Within PET-OMAD-S (machine-learned potential), ZrTiWSi6 (space group P2) is found to have an incompressibility of 156 GPa.